Simulation summary

## Fe2Mn3Pt (P-3m1)
DFT-PBEsol results
volume: 12 Å3/atom